## Cr10MnCu in C2/m
r2SCAN results
remark: doubtful
mean distance from Cu to its 14 nearest neighbours: 2.749 Å
mean distance from Mn to its 14 nearest neighbours: 2.752 Å